Computed values

MgCd$_{2}$ZnSe$_{4}$ [I$\bar{4}$, No. 82] was studied in r2SCAN+rVV10, where its elongation of the equilibrium crystal shape equals 1, its Wulff shape flatness equals 1, its fraction of the Wulff shape covered by the predominant {hkl} family equals 67 %, its area-weighted mean surface energy from the Wulff construction equals 0.53 J/m2, its nanoparticle formation energy (size 5 nm) equals -0.811 eV/atom and its Wulff crystal sphericity equals 0.90.
Ba$_{8}$AuBi$_{5}$ [I$\bar{4}$, No. 82] was studied in r2SCAN+rVV10, where its elongation of the equilibrium crystal shape equals 1.04, its Wulff shape flatness equals 1, its area-weighted mean surface energy from the Wulff construction equals 0.59 J/m2, its nanoparticle formation energy (size 5 nm) equals -0.952 eV/atom and its Wulff crystal sphericity equals 0.97.
Tl$_{4}$ZrS$_{4}$ [P$\bar{1}$, No. 2] was studied in r2SCAN+rVV10, where its elongation of the equilibrium crystal shape equals 1.338, its Wulff shape flatness equals 1.07, its fraction of the Wulff shape covered by the predominant {hkl} family equals 27 %, its area-weighted mean surface energy from the Wulff construction equals 0.35 J/m2, its nanoparticle formation energy (size 5 nm) equals -0.872 eV/atom and its Wulff crystal sphericity equals 0.90.
Within r2SCAN+rVV10, Ba$_{9}$In$_{3}$O$_{2}$ [P$\bar{3}$m1, No. 164] is found to have an elongation of the equilibrium crystal shape of 1.12, a Wulff shape flatness of 1, a fraction of the Wulff shape covered by the predominant {hkl} family of 34 %, an area-weighted mean surface energy from the Wulff construction of 0.51 J/m2, a nanoparticle formation energy (size 5 nm) of -0.954 eV/atom and a Wulff crystal sphericity of 0.96.
NbTe$_{4}$ [P4/mcc, No. 124] was studied in r2SCAN+rVV10, where its elongation of the equilibrium crystal shape equals 1.57, its Wulff shape flatness equals 1, its fraction of the Wulff shape covered by the predominant {hkl} family equals 36 %, its area-weighted mean surface energy from the Wulff construction equals 0.33 J/m2, its nanoparticle formation energy (size 5 nm) equals -0.288 eV/atom and its Wulff crystal sphericity equals 0.93.
rock-salt PrBi was studied in r2SCAN meta-GGA, where its elongation of the equilibrium crystal shape equals 1, its Wulff shape flatness equals 1, its fraction of the Wulff shape covered by the predominant {hkl} family equals 100 %, its area-weighted mean surface energy from the Wulff construction equals 0.52 J/m2, its nanoparticle formation energy (size 5 nm) equals -1.046 eV/atom and its Wulff crystal sphericity equals 0.81.
SrMg2In2 [I4/mmm] was studied in r2SCAN+rVV10, where its elongation of the equilibrium crystal shape equals 1.04, its Wulff shape flatness equals 1, its fraction of the Wulff shape covered by the predominant {hkl} family equals 42 %, its area-weighted mean surface energy from the Wulff construction equals 0.86 J/m2, its nanoparticle formation energy (size 5 nm) equals -0.190 eV/atom and its Wulff crystal sphericity equals 0.96.
Within r2SCAN meta-GGA, Ba$_{2}$YNiPO$_{3}$ [P4/nmm, No. 129] is found to have an elongation of the equilibrium crystal shape of 1.11, a Wulff shape flatness of 1, an area-weighted mean surface energy from the Wulff construction of 0.67 J/m2, a nanoparticle formation energy (size 5 nm) of -2.395 eV/atom and an area fraction of {001} facets in the Wulff shape of 9.5 %.
LaAg$_{2}$Bi$_{2}$ [Cmcm, No. 63] was studied in r2SCAN meta-GGA, where its elongation of the equilibrium crystal shape equals 1.02, its Wulff shape flatness equals 1.004, its fraction of the Wulff shape covered by the predominant {hkl} family equals 37 %, its area-weighted mean surface energy from the Wulff construction equals 0.68 J/m2, its nanoparticle formation energy (size 5 nm) equals -0.373 eV/atom and its Wulff crystal sphericity equals 0.94.
Within r2SCAN meta-GGA, Ba$_{3}$Ga$_{4}$O$_{9}$ [P$\bar{1}$, No. 2] is found to have an elongation of the equilibrium crystal shape of 1.12, a Wulff shape flatness of 1.2, a fraction of the Wulff shape covered by the predominant {hkl} family of 18 %, an area-weighted mean surface energy from the Wulff construction of 0.84 J/m2, a nanoparticle formation energy (size 5 nm) of -2.414 eV/atom and a Wulff crystal sphericity of 0.922.
Within r2SCAN meta-GGA, Pd$_{5}$Hg$_{3}$ [Cmmm, No. 65] is found to have an elongation of the equilibrium crystal shape of 1.03, a Wulff shape flatness of 1.03, an area-weighted mean surface energy from the Wulff construction of 1.096 J/m2, a nanoparticle formation energy (size 5 nm) of -0.065 eV/atom and a Wulff crystal sphericity of 0.93.
Within r2SCAN+rVV10, Mn$_{2}$HfSe$_{6}$ [P$\bar{3}$m1, No. 164] is found to have an elongation of the equilibrium crystal shape of 1, a Wulff shape flatness of 3.67, a fraction of the Wulff shape covered by the predominant {hkl} family of 58 %, an area-weighted mean surface energy from the Wulff construction of 0.36 J/m2, a nanoparticle formation energy (size 5 nm) of -0.870 eV/atom and a Wulff crystal sphericity of 0.70.
Within r2SCAN+rVV10, PrNi$_{2}$Bi$_{2}$ [P4/nmm, No. 129] is found to have an elongation of the equilibrium crystal shape of 1.07, a Wulff shape flatness of 1, a fraction of the Wulff shape covered by the predominant {hkl} family of 41 %, an area-weighted mean surface energy from the Wulff construction of 0.93 J/m2, a nanoparticle formation energy (size 5 nm) of -0.236 eV/atom and a Wulff crystal sphericity of 0.97.
Within r2SCAN meta-GGA, Y$_{4}$IrGa$_{3}$ [Pmm2, No. 25] is found to have an elongation of the equilibrium crystal shape of 1.06, a Wulff shape flatness of 1.24, a fraction of the Wulff shape covered by the predominant {hkl} family of 46 %, an area-weighted mean surface energy from the Wulff construction of 1.10 J/m2, a nanoparticle formation energy (size 5 nm) of -0.562 eV/atom and a Wulff crystal sphericity of 0.90.
Within r2SCAN meta-GGA, Hf3PN [Cmcm] is found to have an elongation of the equilibrium crystal shape of 1.21, a Wulff shape flatness of 1.028, a fraction of the Wulff shape covered by the predominant {hkl} family of 55 %, an area-weighted mean surface energy from the Wulff construction of 1.87 J/m2, a nanoparticle formation energy (size 5 nm) of -1.227 eV/atom and a Wulff crystal sphericity of 0.89.
Within r2SCAN meta-GGA, Sr$_{2}$Mn$_{3}$O$_{8}$ [R$\bar{3}$m, No. 166] (remark: with most of the surface rearranged) is found to have an elongation of the equilibrium crystal shape of 1.16, a Wulff shape flatness of 1, a fraction of the Wulff shape covered by the predominant {hkl} family of 51 %, an area-weighted mean surface energy from the Wulff construction of 0.884 J/m2, a nanoparticle formation energy (size 5 nm) of -2.306 eV/atom and a Wulff crystal sphericity of 0.92.
Within r2SCAN meta-GGA, potassium graphite (KC$_{8}$) is found to have an elongation of the equilibrium crystal shape of 1.03, a Wulff shape flatness of 11.14, a fraction of the Wulff shape covered by the predominant {hkl} family of 82 %, an area-weighted mean surface energy from the Wulff construction of 0.52 J/m2 and a Wulff crystal sphericity of 0.42.
Cr$_{8}$Ru [I4/mmm, No. 139] was studied in r2SCAN+rVV10, where its elongation of the equilibrium crystal shape equals 1.02, its Wulff shape flatness equals 1, its area-weighted mean surface energy from the Wulff construction equals 2.89 J/m2 and its nanoparticle formation energy (size 5 nm) equals 0.340 eV/atom.
UZrC$_{2}$ [R$\bar{3}$m, No. 166] was studied in r2SCAN meta-GGA, where its elongation of the equilibrium crystal shape equals 1.02, its Wulff shape flatness equals 1, its fraction of the Wulff shape covered by the predominant {hkl} family equals 100 %, its area-weighted mean surface energy from the Wulff construction equals 1.477 J/m2, its nanoparticle formation energy (size 5 nm) equals -0.436 eV/atom and its Wulff crystal sphericity equals 0.81.
Within r2SCAN meta-GGA, Na$_{2}$Pd$_{3}$P$_{3}$ [Immm, No. 71] is found to have an elongation of the equilibrium crystal shape of 1.14, a Wulff shape flatness of 1.131, an area-weighted mean surface energy from the Wulff construction of 0.67 J/m2 and a nanoparticle formation energy (size 5 nm) of -0.454 eV/atom.
LiEu$_{2}$Zn [P4/mmm, No. 123] was studied in r2SCAN+rVV10, where its elongation of the equilibrium crystal shape equals 1, its Wulff shape flatness equals 1.3, its fraction of the Wulff shape covered by the predominant {hkl} family equals 27 %, its area-weighted mean surface energy from the Wulff construction equals 0.709 J/m2, its nanoparticle formation energy (size 5 nm) equals 0.028 eV/atom and its Wulff crystal sphericity equals 0.95.
BiIn$_{2}$Te$_{3}$ [Immm, No. 71] was studied in r2SCAN+rVV10, where its elongation of the equilibrium crystal shape equals 1.06, its Wulff shape flatness equals 1.04, its area-weighted mean surface energy from the Wulff construction equals 0.385 J/m2, its nanoparticle formation energy (size 5 nm) equals -0.214 eV/atom and its Wulff crystal sphericity equals 0.95.
Within r2SCAN+rVV10, SrAg4Ga2 [Cmmm] is found to have an elongation of the equilibrium crystal shape of 1, a Wulff shape flatness of 1.06, a fraction of the Wulff shape covered by the predominant {hkl} family of 26 %, an area-weighted mean surface energy from the Wulff construction of 1.084 J/m2, a nanoparticle formation energy (size 5 nm) of -0.063 eV/atom and a Wulff crystal sphericity of 0.97.
Within r2SCAN+rVV10, Y$_{4}$InSe$_{6}$ [Cmcm, No. 63] is found to have an elongation of the equilibrium crystal shape of 1.12, a Wulff shape flatness of 1.019, a fraction of the Wulff shape covered by the predominant {hkl} family of 43 %, an area-weighted mean surface energy from the Wulff construction of 0.61 J/m2, a nanoparticle formation energy (size 5 nm) of -1.738 eV/atom and a Wulff crystal sphericity of 0.89.